Simulation summary

Calculations on a V monomer on Ir(100) with r²SCAN+rVV10 yield a distance to the closest Ir atom at the transition state for the easiest surface hop of 2.24 Å, an elevation above the unadsorbed surface's outermost atom at the activated state of the easiest hop of 1.74 Å, a Bader charge at the transition state of the lowest-barrier hop of 1.06 e and a magnitude of the adatom's Hirshfeld magnetic moment (spin only) at the easiest hop's transition state of 1.66 μ_B.